formula  case  method  remark  desorption energy E_des of the volatile product [eV]
α-cristobalite SiO2(101) slab terminated with F at an areal density of 4.9 nm⁻²  etch step (*O)SiF3 + H(g) → *OH + SiF3(g) (H• breaking the last Si-O back bond, from the O side; once the site has reacted with 2 HF), supercell cross-section 1.63 nm²  HSE06-D3(BJ)//r²SCAN+rVV10 with a ωB97M-V cluster correction  not checked against measurements; a better way to the gas may need less  0.52